DFT results

Task: estimate the harmonic transition-state theory on r²SCAN+rVV10//rev-vdW-DF2 result for the bond scission of adsorbed CH<sub>3</sub>CH that gives CH<sub>3</sub>C* and H* on iridium (100) (remark: the same calculation in rev-vdW-DF2 missed its lab check on barriers).
Answer: log10(k<sub>f</sub>/s⁻¹) at 200 °C 12.9, log10(k<sub>f</sub>/s⁻¹) at 300 °C 12.9, log10(k<sub>f</sub>/s⁻¹) at 400 °C 13.0 and log10 k<sub>b</sub> (s⁻¹ per site, unit coverages) at 300 °C 3.1

Q: What does transition-state theory on r²SCAN+rVV10 give for the reaction N2H4(g) → NH2* + NH2* (dissociative adsorption; NH2 goes to the In adatom and NH2 to the N rest atom) at an adatom and the nearest rest atom (bare In and bare N) on clean (2×2)-reconstructed InN(000-1) with indium adatoms (cell cross-section 1.30 nm² parallel to the surface) (remark: this method missed its lab check on barriers)?
A: The log10 of the reaction rate per free site in s⁻¹ from the gas at 1 Torr and 400 °C is 4.3, the log10 of the reaction rate per free site in s⁻¹ from the gas at 1 Torr and 550 °C is 4.1, the log10 of the reaction rate per free site in s⁻¹ from the gas at 1 Torr and 700 °C is 3.9, the log10 of the rate coefficient in s⁻¹ for crossing the barrier out of the adsorbed state at 400 °C is 4.8, the log10 of the rate coefficient in s⁻¹ for crossing the barrier out of the adsorbed state at 550 °C is 6.4 and the log10 of the rate coefficient in s⁻¹ for crossing the barrier out of the adsorbed state at 700 °C is 7.6.

Task: estimate the r²SCAN result for B at an interstitial site (B<sub>i</sub>) in quartz (O<sub>2</sub>Si) [P3<sub>2</sub>21, trigonal] (net magnetization 1 μB (q = 0), 0 μB (q = -1), metastable geometry for q = -1) (remark: one charge is never the lowest (negative U); a lower electronic state was found; one vibration describes it poorly; such values missed their lab check).
Answer: dimensionless Huang–Rhys coupling constant S for the defect relaxing in charge state 0 from its charge -1 geometry 86, effective harmonic phonon energy of the q = 0 potential energy curve in the 0/-1 configuration coordinate diagram 24 meV, dimensionless Huang–Rhys coupling constant S for the defect relaxing in charge state -1 from its charge 0 geometry 49, effective harmonic phonon energy of the q = -1 potential energy curve in the 0/-1 configuration coordinate diagram 39 meV and emission bandwidth at 0 K for hole capture by a center of charge -1 0.63 eV

Q: What does RPBE give for rhenium at the coincidence-lattice interface of copper (111) with the tantalum-terminated (0001) face of WC-type TaN (A = 0.66 nm² per solute, coincidence lattice of 4:3 surface meshes, azimuthal rotation 30°, TaN strained by -0.6% and -0.6%) (remark: the same calculation in r2SCAN missed its lab check; an idealized interface, with no sites tried inside the TaN; the conductor would break within itself first)?
A: The Rice-Wang strengthening energy per solute atom (positive = strengthening, negative = embrittling), solute remaining on the Cu surface is 1.43 eV.